Calculated properties

Compound & Case & Method & Remark & Result \\
\hline
amorphous HfO2 with 6.7 OH/nm² & reaction O-H* + Hf(OiPr)4 → O-Hf(OiPr)3* + iPrOH (Hf(OiPr)4 = tetraisopropoxohafnium) at a full inhibitor layer of aniline (bound by aniline + OH* → C6H6N* + H2O; 4.2 per nm²), less one molecule per cell,, 1.19 nm² cell & r²SCAN+rVV10 & not checked against measurements; from a constrained structure, not a true saddle; one patch of a glass that a learned potential made; the true top may be higher & E_TS − E(separated reactants) -0.04 eV; increase in TS energy caused by the inhibitor, relative to the uninhibited surface, each at its best site 2.64 eV \\
bare W(110) slab & reaction MoO2Cl2 → MoO2Cl* + Cl* at a full inhibitor layer of butanethiol (bound by BuSH → C4H9S* + ½ H2; 6.1 per nm²), 1.48 nm² cell & rev-vdW-DF2//r²SCAN+rVV10 & not checked against measurements; the inhibitors move aside, over an unknown barrier; the top may be a constrained point on the way into the layer & E_TS − E(separated reactants) 2.15 eV \\